First-principles data

At the r2SCAN meta-GGA level, PmLiO2 (P4/mmm) (remark: 4f levels left out) shows a calculated bandgap energy of 1.1 eV.